{"formula": "silicon-rich hydrogenated amorphous silicon nitride (SiN:H) with 13% H", "xc": "r2SCAN on r2SCAN+rVV10 cells", "remark": "the glass is a bond-switching model", "static dielectric constant": 7.06, "electronic dielectric constant": 4.07}
{"formula": "β-N4Si3", "case": "Nb_Si, energetically preferred configuration in each charge state", "xc": "DD-r2SCAN", "remark": "not checked against measurements", "relaxation volume (charge -1, Fermi level at the valence band top) [Å³]": 12.1, "relaxation volume (charge -1, Fermi level at the conduction band bottom) [Å³]": 9.8}
{"formula": "gaseous Ti(GeH3)Cl3", "xc": "PBE0-D3(BJ)", "dipole moment [D]": 0.11, "HOMO energy [eV]": -7.88, "calculated HOMO-LUMO gap [eV]": 4.57, "zero-point energy [kJ/mol]": 71.1, "standard entropy at 298 K [J/(mol K)]": 404, "harmonic wavenumber of the strongest infrared band [cm-1]": 750}
{"formula": "amorphous 1:3:2 indium-gallium-zinc oxide", "case": "O atom (bonded to 1 In, 1 Ga and 1 Zn; 3.26 Å from the defect) at interstitial H (charge +1; as a hydroxyl; nearest metals Ga at 2.4 Å, Zn at 2.5 Å, Ga at 2.9 Å, In at 3.0 Å and In at 3.0 Å)", "xc": "r2SCAN", "remark": "not checked against measurements; a learned potential made the glass; without the cell's charged background, about 0.2 eV higher per unit of positive charge; with the core hole its sign may differ", "initial-state O 1s binding-energy shift (relative to its element's mean in the defect-free film) [eV]": -0.10, "initial-state O 1s binding-energy shift (relative to the same atom without the defect) [eV]": 0.51}